isolated neutral H–Mn diatomic system, lowest state found, referenced to the free atoms by scalar-relativistic Hartree-Fock (remark: not checked against measurements) -> interatomic potential at 1.2 Å 1.686 eV, interatomic potential at 1.3 Å 0.385 eV
an isolated pair of neutral Ca and In atoms, lowest electronic state found, relative to the separate atoms by scalar-relativistic LDA (remark: not checked against measurements) -> interatomic potential at 1.2 Å 68.45 eV, interatomic potential at 1.3 Å 46.98 eV, interatomic potential at 1.4 Å 32.35 eV, interatomic potential at 1.5 Å 22.39 eV, interatomic potential at 1.6 Å 15.51 eV, interatomic potential at 1.8 Å 7.416 eV